hexagonal PtSSe (P6_3mc, hexagonal) by DFT-r2SCAN (remark: doubtful: it includes the strain energy of another functional's geometry) → enthalpy of formation 0.11 eV per atom
tetragonal FeSr3O4F (I4/mcm, tetragonal) by PBE+U → net magnetic moment μ 0.00 μ_B/atom